First-principles data

SevenNet-0 (machine-learned potential) predicts that Ca3Zn11 [Immm] has a K0 of 51 GPa.
GAM gives the (100) surface plane of ZrNbGa [P4/nmm] (7.6-Å-thick slab) a D(E) averaged from about 0.2 eV below to about 0.2 eV above EF of 0.960 states/eV per atom.
r2SCAN+D3(BJ)-ATM gives SrAl2As2 [P63/mmc] a me* of 0.32 mₑ.
r2SCAN+D3(BJ)-ATM+SOC predicts that the (100) surface of Rb5H3Cl2 [C2/m] (6.2 Å film) has a computed band-gap energy of 2.68 eV.
r2SCAN+SOC gives a neutral N interstitial in ZrTi5N6 [P4/mmm] (48-atom cell) a D(E) averaged from about 0.4 eV below to about 0.4 eV above EF of 0.386 states/eV per atom.
r2SCAN+rVV10 gives Sc2RuNi [Fm-3m] a computed band-gap energy of 0.00 eV.
HISS gives the (100) surface plane of K3H2F [Immm] (9.7-Å-thick slab) an electron affinity of 0.60 eV.
DFT (LDA) predicts that Sc substituting for W in WAlO4 [C2/m] (1 in 6) (remark: doubtful: it includes the strain energy of another functional's geometry) has a ΔE_sub of -2.27 eV.
hybrid DFT (HSE06) predicts that Zr2Cu2Ga3 [P21/m] (remark: doubtful: the average over energy may be far from the value at the Fermi level itself, and can even change the other way) has a D(E) averaged from about 0.4 eV below to about 0.4 eV above EF of 0.261 states/eV per atom.
r2SCAN+D3(BJ) predicts that Rh_Ta in tantalum disulfide [R-3m] (substituted fraction x = 1/8) has a D(E) averaged from about 0.4 eV below to about 0.4 eV above EF of 0.403 states/eV per atom.
Experiment gives PbS (Fm-3m) a work function of 4.8 eV. DFT (r2SCAN) gives the (11-20) surface plane of lead sulfide [P63/mmc] (6.1-Å-thick slab) an E_vac − EF of 4.43 eV.
DFT (r2SCAN) gives the (100) surface plane of MnCo5Zn2 [I4/mmm] (8.0-Å-thick slab) a surface energy of 1.98 J/m².
hybrid DFT (HSE06) gives the (110) surface plane of LiMnF4 [P21/c] (8.5-Å-thick slab) an IP of 8.86 eV.
DFT-PBEsol gives NbNi2Al3 [P4/mmm] an enthalpy of formation of -0.57 eV/atom.
DFT-PBEsol predicts that Ba2Sr2Ga12Al3In [I4mm] (remark: doubtful) has a D(E) averaged from about 0.4 eV below to about 0.4 eV above EF of 0.298 states/eV per atom.
optB88-vdW predicts that Cu3SnSb [P21/m] (remark: doubtful: it includes the strain energy of another functional's geometry) has an enthalpy of formation of 0.22 eV/atom.